Within DD-PBE0 on HSE06 geometries, the H–vacancy complex (H_i–V_Si) in diamond cubic Si (charge 0, spin 1/2, about Cs symmetry, nucleus: Si with 4 Si at 2.36 Å, 3.8 Å from the atom with the most spin) (remark: the isotropic part lacks core polarization) is found to have an isotropic ²⁹Si hyperfine coupling a of -25.1 MHz and an axial ²⁹Si hyperfine coupling b (A∥ = a + 2b) of -4.76 MHz.